compound, system, method, remark, Eckart κ(T) for the highest transition state at T = 100 °C, Eckart κ(T) for the highest transition state at T = 200 °C, Eckart κ(T) for the highest transition state at T = 300 °C, Eckart κ(T) for the highest transition state at T = 400 °C
the gas-phase protolysis WCl2I3 + HI → WClI4 + HCl, -, ωB97M-V//ωB97X-D3(BJ), -, 1.3, 1.2, 1.1, 1.1
gas-phase ligand exchange between Nb(N(CH₃)₂)5 and Al(CH₃)₃ yielding Nb(N(CH₃)₂)4(CH₃) and Al(N(CH₃)₂)(CH₃)₂, -, ωB97M-V//ωB97X-D3(BJ), -, 1, 1, 1, 1
gas-phase reaction SiBr₄ + CH₃CH₂OH → SiBr₃OCH₂CH₃ + HBr, -, ωB97M-V//ωB97X-D3(BJ), -, 1, 1, 1, 1
metathesis reaction HfI₄ + BCl₃ → HfClI₃ + BCl₂I in the gas phase, -, ωB97M-V//ωB97X-D3(BJ), -, 1, 1, 1, 1
metathesis reaction WBr₅ + SiCl₄ → WBr₄Cl + SiBrCl₃ in the gas phase, -, ωB97M-V//ωB97X-D3(BJ), -, 1, 1, 1, 1
gas-phase SiH₂Cl₂ activation by Mo(C₆H₆)(CO)₂ through oxidative addition to yield Mo(SiH₂Cl)(C₆H₆)Cl(CO)₂, -, ωB97M-V//ωB97X-D3(BJ), -, 1, 1, 1, 1
gas-phase reaction AlH₂(CH₃) + H₂ → AlH₃ + CH₄, -, ωB97M-V//ωB97X-D3(BJ), -, 5.3, 2.5, 1.8, 1.5
gas-phase protolysis SiH(N(CH3)2)3 + CH3SH → SiH(N(CH3)2)2(SCH3) + HN(CH3)2, -, ωB97M-V//ωB97X-D3(BJ), -, 1, 1, 1, 1
gas-phase reaction of Ta(N(CH₃)₂)5 with Si₂H₆ to form Ta(N(CH₃)₂)4(SiH₃) and SiH₃N(CH₃)₂, -, ωB97M-V//ωB97X-D3(BJ), -, 1, 1, 1, 1
gas-phase silylation Cu(iPr-amd) + SiHCl3 → Cu(SiCl3) + HiPr-amd, "HiPr-amd: N,N'-diisopropylacetamidine, iPr-amd: N,N'-diisopropylacetamidinate", ωB97M-V//ωB97X-D3(BJ), -, 1, 1, 1, 1
the gas-phase protolysis NbI5 + CH3CH(CH3)OH → Nb(CH3CH(CH3)O)I4 + HI, -, ωB97M-V//ωB97X-D3(BJ), -, 1, 1, 1, 1
gas-phase protolysis Ru(MeCp)2 + CH3OH → Ru(CH3O)(MeCp) + MeCpH, MeCpH: 1-methylcyclopentadiene, ωB97M-V//ωB97X-D3(BJ), -, 1, 1, 1, 1
gas-phase protolysis Ir(cod)Cp + HI → Ir(cod)I + CpH, "cod: 1,5-cyclooctadiene", ωB97M-V//ωB97X-D3(BJ), -, 1, 1, 1, 1
gas-phase reaction SiH₂I₂ + (CH₃)₂NNH₂ → SiHI₂NHN(CH₃)₂ + H₂, -, ωB97M-V//ωB97X-D3(BJ), -, 8.5, 3.1, 2, 1.7
abstraction reaction Sn(CH₃)₄ + Cl → Sn(CH₂)(CH₃)₃ + HCl in the gas phase, -, ωB97M-V//ωB97X-D3(BJ), -, 1, 1, 1, 1
gas-phase Cl₂ oxidative addition to Rh(Me-amd)(CO)₂ (product Rh(Me-amd)Cl₂(CO)₂), "Me-amd: N,N'-dimethylacetamidinate", ωB97M-V//ωB97X-D3(BJ), spin-contaminated, 1, 1, 1, 1
vapor-phase protonolysis CpRh(η⁴-C4H6) + CH₃OH → Rh(CH₂CHCHCH₂)(CH₃O) + CpH, -, ωB97M-V//ωB97X-D3(BJ), -, 1, 1, 1, 1
protonolysis reaction In(CH₃)₃ + CH₃C(O)OH → In(CH₃C(O)O)(CH₃)₂ + CH₄ in the gas phase, -, ωB97M-V//ωB97X-D3(BJ), -, 1, 1, 1, 1
metathesis reaction Al(C₂H₅)₃ + SiCl(CH₃)₃ → Al(C₂H₅)₂Cl + Si(CH₂CH₃)(CH₃)₃ in the gas phase, -, ωB97M-V//ωB97X-D3(BJ), -, 1, 1, 1, 1
protonolysis reaction Al(CH₃)₂Cl + CH₃CH(CH₃)OH → Al(CH₃CH(CH₃)O)(CH₃)Cl + CH₄ in the gas phase, -, ωB97M-V//ωB97X-D3(BJ), -, 1, 1, 1, 1
the gas-phase ligand exchange ReF6 + AlH(CH3)2 → ReHF5 + Al(CH3)2F, -, ωB97M-V//ωB97X-D3(BJ), -, 1, 1, 1, 1
gas-phase reaction WF₃I₃ + HI → WF₂I₄ + HF, -, ωB97M-V//ωB97X-D3(BJ), -, 1.4, 1.2, 1.1, 1.1
metathesis reaction ZrHF₃ + SiH₄ → ZrH₂F₂ + SiH₃F in the gas phase, -, ωB97M-V//ωB97X-D3(BJ), -, 1, 1, 1, 1
protonolysis reaction AlF₃ + CH₃C(O)OH → Al(CH₃C(O)O)F₂ + HF in the gas phase, -, ωB97M-V//ωB97X-D3(BJ), -, 1, 1, 1, 1
the gas-phase oxidative addition Pt(CH3)2 + H2S → PtH(CH3)2(SH), -, ωB97M-V//ωB97X-D3(BJ), -, 1, 1, 1, 1
metathesis reaction GeH₃Cl + SiH₄ → GeH₄ + SiH₃Cl in the gas phase, -, ωB97M-V//ωB97X-D3(BJ), -, 1.1, 1, 1, 1
gas-phase ligand exchange MoCp2Cl2 + SiH3N(CH3)2 → Mo(N(CH3)2)Cp2Cl + SiH3Cl, -, ωB97M-V//ωB97X-D3(BJ), -, 1, 1, 1, 1
metathesis reaction SiHF₃ + AlH₃ → SiH₂F₂ + AlH₂F in the gas phase, -, ωB97M-V//ωB97X-D3(BJ), -, 1, 1, 1, 1
gas-phase abstraction pathway from SnCl₄ + GeH₃ to SnCl₃ + GeH₃Cl, -, ωB97M-V//ωB97X-D3(BJ), -, 1.1, 1, 1, 1
the gas-phase abstraction Cu(P(CH3)3)Cp + CH3 → Cu(P(CH2)(CH3)2)Cp + CH4, -, ωB97M-V//ωB97X-D3(BJ), -, 14, 4.5, 2.7, 2
gas-phase reaction SnCl₄ + HBr → SnBrCl₃ + HCl, -, ωB97M-V//ωB97X-D3(BJ), -, 1.2, 1.1, 1.1, 1.1
homogeneous gas-phase abstraction Al(CH₃CH(CH₃)O)(CH₃)₂ + H ⟶ Al(CH₃C(CH₃)O)(CH₃)₂ + H₂, -, ωB97M-V//ωB97X-D3(BJ), -, 1.2, 1.1, 1.1, 1.1